Computed values

| Formula | Symmetry | Theory | Theoretical VBM–CBM gap [eV] |
|---|---|---|---|
| Sc2TeS2 | P-3m1 | HSE06+D3 | 1.51 |
| Mg2GaPN4 | Pc | r2SCAN+rVV10 | 3.99 |
| CdSiAsP | I2_12_12_1 | DD-RSH-CAM with spin-orbit coupling | 1.82 |
| Ba4Ti3O10 | Fmm2 | G0W0 with spin-orbit coupling | 4.16 |
| WSeCl3 | C2/m | DFT-HSE06 | 2.42 |
| LiGeSbSe3 | P1 | r2SCAN+rVV10 | 0.55 |
| Ba2InO3Cl | P4/nmm | DFT-HSE06 | 3.48 |
| SrMg2Bi2 | P-3m1 | DFT-HSE06 | 1.06 |
| ZrNF | P2_1/c | DD-r2SCANH with spin-orbit coupling | 3.82 |
| Sc2SiSe | I41/amd | DFT-HSE06 | 0.00 |
| Tl2Ag2SnTe4 | Fmm2 | DFT-r2SCAN | 0.58 |
| La2NiRhO6 | P2_1/c | DFT-r2SCAN | 0.17 |